Calculated properties

Within PBEsol at r2SCAN's lattice, a fluorine substitutional on oxygen (F_O) in HfZrO4 (Pc, No. 7) (polar orthorhombic phase, alternating Hf and Zr (001) planes, -1 charge state, 3-fold coordinated O site, C1 symmetry) is found to have an average F–Zr bond length over 2 bonds to the defect F of 2.238 Å.